DFT results

According to PBE0-D3(BJ)//ωB97X-D3(BJ), the reaction Si(SiCl₃)Cl₂(g) + e⁻ → SiCl₂⁻(g) + SiCl₃(g) (remark: not checked against measurements) has a thermodynamic threshold (T = 0 K) of 0.39 eV.
At the r2SCAN-D4//ωB97X-D3(BJ) level, the gas-phase dissociative ionization e⁻ + MoCl4I → MoCl3I⁺ + Cl + 2 e⁻ (remark: not checked against measurements) shows a thermodynamic threshold (T = 0 K) of 10.43 eV.
At the CCSD(T)//ωB97X-D3(BJ) level, the gas-phase dissociative electron attachment e⁻ + SiCl(OMe)2 → Si(OMe)2 + Cl⁻ (remark: not checked against measurements) shows a thermodynamic threshold (T = 0 K) of -0.85 eV.
According to CCSD(T)//ωB97X-D3(BJ), gas-phase CO⁺ formation via e⁻ + RuH(CO)₂ → RuH(CO) + CO⁺ + 2e⁻ (remark: not checked against measurements) has a thermodynamic threshold (T = 0 K) of 15.57 eV.
According to ωB97M-V//ωB97X-D3(BJ), the gas-phase ion-pair formation e⁻ + LaCl2(NHMe) → LaCl(NHMe)⁺ + Cl⁻ + e⁻ (remark: not checked against measurements) has a thermodynamic threshold (T = 0 K) of 7.11 eV.
At the B2GP-PLYP-D3(BJ)//ωB97X-D3(BJ) level, the gas-phase dissociative ionization e⁻ + Zr(NEtMe)4 → Zr(NEtMe)3 + NEtMe⁺ (rearranged) + 2 e⁻ (remark: not checked against measurements) shows a thermodynamic threshold (T = 0 K) of 9.11 eV.
According to ωB97M-V//ωB97X-D3(BJ), the gas-phase dissociative electron attachment e⁻ + Nb(NtBu)(OH) → Nb(OH)⁻ + NtBu (remark: not checked against measurements; a ground state's spin is unsure) has a thermodynamic threshold (T = 0 K) of 4.48 eV.
At the B2GP-PLYP-D3(BJ)//ωB97X-D3(BJ) level, electron-impact ion-pair formation from gas-phase TeHF giving TeH⁺ and F⁻ (remark: not checked against measurements) shows a thermodynamic threshold (T = 0 K) of 8.95 eV.
According to ωB97M-V//ωB97X-D3(BJ), the gas-phase dissociative electron attachment e⁻ + Zn(acac)2 → Zn(acac) + acac⁻ (acac: acetylacetonato) (remark: not checked against measurements) has a thermodynamic threshold (T = 0 K) of 1.57 eV.
According to CCSD(T)//ωB97X-D3(BJ), dissociative electron attachment to gas-phase MoSF₄ yielding F⁻ and MoSF₃ (remark: not checked against measurements; some of this molecule's thresholds have a large triples correction) has a thermodynamic threshold (T = 0 K) of 1.12 eV.
At the ωB97M-V//ωB97X-D3(BJ) level, the reaction CF₃CH₂OH(g) + e⁻ → CF₃CH₂⁻(g) + OH(g) (parent molecule: 2,2,2-trifluoroethanol) (remark: not checked against measurements) shows a thermodynamic threshold (T = 0 K) of 2.55 eV.
At the r2SCAN-D4//ωB97X-D3(BJ) level, the gas-phase dissociative ionization e⁻ + ZnCpEt → ZnEt⁺ + Cp + 2 e⁻ (remark: not checked against measurements) shows a thermodynamic threshold (T = 0 K) of 9.98 eV.
At the ωB97M-V//ωB97X-D3(BJ) level, the gas-phase dissociative ionization e⁻ + SeMe(iPr) → SeMe⁺ + iPr + 2 e⁻ (remark: not checked against measurements) shows a thermodynamic threshold (T = 0 K) of 11.31 eV.
According to PBE0-D3(BJ)//ωB97X-D3(BJ), the gas-phase dissociative ionization e⁻ + GeCl4(NHMe2) → GeCl4 + HNMe2⁺ + 2 e⁻ (remark: not checked against measurements) has a thermodynamic threshold (T = 0 K) of 8.38 eV.
According to B2GP-PLYP-D3(BJ)//ωB97X-D3(BJ), the gas-phase dissociative ionization e⁻ + HfCl4(py) → HfCl4 + pyridine⁺ + 2 e⁻ (py: pyridine) (remark: not checked against measurements) has a thermodynamic threshold (T = 0 K) of 10.24 eV.
At the ωB97M-V//ωB97X-D3(BJ) level, the gas-phase electron-impact dissociative ionization e + CF₂BrI → CFBrI⁺ + F + 2e shows a thermodynamic threshold (T = 0 K) of 12.62 eV.